Relaxed structures from a DFT study of CHC adsorbed on Al/Ru-terminated RuAl(110)

They can include metastable forms and reference structures, such as a clean host or a free molecule. Learned potentials proposed many of the starting structures, and made any amorphous part.

A slab (Al32C2HRu32), relaxed in rev-vdW-DF2 with the first 32 atoms held:
67
Lattice="10.3674 0 0 -3.4558 9.7744 0 0 0 22.5" pbc="T T F"
Ru 0.864 1.222 6
Al 3.456 1.222 6
Ru 6.048 1.222 6
Al 8.639 1.222 6
Al 0 3.665 6
Ru 2.592 3.665 6
Al 5.184 3.665 6
Ru 7.776 3.665 6
Ru -0.864 6.109 6
Al 1.728 6.109 6
Ru 4.32 6.109 6
Al 6.912 6.109 6
Al -1.728 8.553 6
Ru 0.864 8.553 6
Al 3.456 8.553 6
Ru 6.048 8.553 6
Al 0 0 8.116
Ru 2.592 0 8.116
Al 5.184 0 8.116
Ru 7.776 0 8.116
Ru -0.864 2.444 8.116
Al 1.728 2.444 8.116
Ru 4.32 2.444 8.116
Al 6.912 2.444 8.116
Al -1.728 4.887 8.116
Ru 0.864 4.887 8.116
Al 3.456 4.887 8.116
Ru 6.048 4.887 8.116
Ru -2.592 7.331 8.116
Al 0 7.331 8.116
Ru 2.592 7.331 8.116
Al 5.184 7.331 8.116
Ru 0.869 1.219 10.205
Al 3.463 1.219 10.215
Ru 6.052 1.222 10.214
Al 8.647 1.231 10.224
Al -0.006 3.655 10.166
Ru 2.585 3.665 10.218
Al 5.19 3.661 10.206
Ru 7.778 3.671 10.214
Ru -0.863 6.106 10.223
Al 1.73 6.098 10.235
Ru 4.312 6.108 10.211
Al 6.906 6.106 10.206
Ru 0.876 8.538 10.241
Al -1.732 8.555 10.205
Al 3.471 8.56 10.204
Ru 6.049 8.557 10.206
Ru 2.542 0.027 12.302
Ru 7.764 0.016 12.3
Al 10.321 0.058 12.344
Ru 4.366 2.428 12.301
Ru -0.79 2.53 12.297
Al 3.483 4.85 12.305
Ru 6.041 4.891 12.302
Al 5.133 7.325 12.339
Al -0.157 7.383 12.319
Ru 7.688 7.372 12.292
Al 1.788 2.444 12.353
Al 6.966 2.453 12.36
Ru 0.853 4.874 12.408
Al 8.607 4.933 12.352
Ru 2.602 7.337 12.368
Al 1.71 9.764 12.354
C 1.195 6.308 13.64
C 1.369 7.562 14.069
H 1.187 8.146 14.969

A slab (Al32C2HRu32), relaxed in rev-vdW-DF2 with the first 32 atoms held:
67
Lattice="10.3674 0 0 -3.4558 9.7744 0 0 0 22.5" pbc="T T F"
Ru 0.864 1.222 6
Al 3.456 1.222 6
Ru 6.048 1.222 6
Al 8.639 1.222 6
Al 0 3.665 6
Ru 2.592 3.665 6
Al 5.184 3.665 6
Ru 7.776 3.665 6
Ru -0.864 6.109 6
Al 1.728 6.109 6
Ru 4.32 6.109 6
Al 6.912 6.109 6
Al -1.728 8.553 6
Ru 0.864 8.553 6
Al 3.456 8.553 6
Ru 6.048 8.553 6
Al 0 0 8.116
Ru 2.592 0 8.116
Al 5.184 0 8.116
Ru 7.776 0 8.116
Ru -0.864 2.444 8.116
Al 1.728 2.444 8.116
Ru 4.32 2.444 8.116
Al 6.912 2.444 8.116
Al -1.728 4.887 8.116
Ru 0.864 4.887 8.116
Al 3.456 4.887 8.116
Ru 6.048 4.887 8.116
Ru -2.592 7.331 8.116
Al 0 7.331 8.116
Ru 2.592 7.331 8.116
Al 5.184 7.331 8.116
Ru 0.869 1.233 10.2
Al 3.452 1.227 10.209
Ru 6.037 1.229 10.204
Al 8.63 1.22 10.219
Al -0.003 3.67 10.21
Ru 2.589 3.667 10.209
Al 5.178 3.667 10.209
Ru 7.77 3.664 10.203
Ru -0.869 6.113 10.225
Al 1.723 6.11 10.21
Ru 4.311 6.1 10.199
Al 6.911 6.112 10.219
Al -1.731 8.552 10.219
Ru 0.863 8.558 10.203
Al 3.454 8.562 10.219
Ru 6.043 8.556 10.263
Ru 2.631 0.035 12.296
Al 5.21 0.01 12.313
Al 0.063 0.096 12.333
Ru 4.312 2.448 12.306
Al 6.911 2.415 12.314
Ru -0.873 2.472 12.291
Al 1.719 2.462 12.344
Ru 6.028 4.839 12.296
Ru 0.856 4.893 12.308
Al 3.436 4.889 12.344
Al 8.619 4.881 12.328
Al 5.114 7.238 12.332
Ru 2.562 7.329 12.291
Al -0.001 7.353 12.327
Ru 7.76 7.342 12.406
Ru 4.35 9.752 12.386
C 6.611 8.152 13.64
C 5.521 8.921 13.916
H 5.174 9.163 14.931
